{"compound": "titanium trialuminide", "space_group": "I4/mmm", "system": "native Ti interstitial, D0_22-ordered tetragonal phase, Ti interstitial sharing an Al site with the Al atom, Ti-Al axis ≈ ⟨001⟩", "method": "r2SCAN + dilute-defect thermodynamics with r2SCAN vibrations", "remark": "not checked against measurements; uses lower magnetic states in which it wasn't relaxed", "lg cd at thermal equilibrium, 400 °C, stoichiometric material, cd per lattice site": -34.2, "log10 of the equilibrium defect site fraction (per lattice site) at 400 °C, 0.2 at.% Al excess": -39.6, "log10 of the equilibrium defect site fraction (per lattice site) at 400 °C, 0.2 at.% Ti excess": -28.9}